DFT results

According to DFT (PBE), a film with its surfaces parallel to the (0001) planes of Mg3Au (~13 Å thick, outermost Mg replaced by In) has an E_vac − EF of 4.13 eV.